Calculated properties

With DFT (r2SCAN), we obtain for tetragonal Cs<sub>2</sub>AgInClF<sub>5</sub> (space group I4mm) a density of 4.979 g/cm³, a mean distance to the nearest neighbour of 2.390 Å, a lattice constant a of 6.633 Å, a lattice constant c of 9.383 Å, a mean distance from Cl to its 2 nearest neighbours of 2.506 Å and a mean distance from F to its 2 nearest neighbours of 2.319 Å.
Calculations on triclinic Hf<sub>3</sub>WO<sub>8</sub> (space group P1) with revTPSS (remark: doubtful) yield a density of states within about 0.4 eV of the Fermi level of 0.406 states/eV per atom.
Calculations on a Si-on-In substitution (Si<sub>In</sub>) in zinc-blende indium nitride (1 of 16 replaced) with DFT (PBEsol) yield a lattice constant a of 4.941 Å, a mean distance from the doped site to its 4 nearest neighbours of 1.800 Å and a change in volume per atom of -2.855 %.
With PET-OMAD-S+D3(BJ) (machine-learned potential), we obtain for a two-dimensional structure of orthorhombic Zr<sub>3</sub>TiSe<sub>8</sub> (space group Pmm2) (1L) a formation energy of -1.0 eV/atom.
Calculations on tetragonal Cd<sub>2</sub>HgTe<sub>3</sub> (space group I-4m2) with DFT (LDA) yield a theoretical band gap of 0.0 eV.
With PET-MAD-S 1.6 (machine-learned potential), we obtain for Pb3Sn2S4Se (space group R3m) an elastic constant C44 of 40.31 GPa.
Calculations on TiNbRuAl2 (space group I4mm) with PET-OMat-S (machine-learned potential) yield a volume of 16 Å³/atom.
With PET-OMat-S (machine-learned potential), we obtain for tetragonal HfTi<sub>2</sub>N<sub>3</sub> (space group I4/mmm) a bulk modulus of 257 GPa.